Calculated properties

* Cl18K2RbV3 [Imm2]: r2SCAN (remark: doubtful: it includes the strain energy of another functional's geometry) energy relative to the composition-weighted average of KVCl6 and RbVCl6 in their F-43m forms -0.023 meV per atom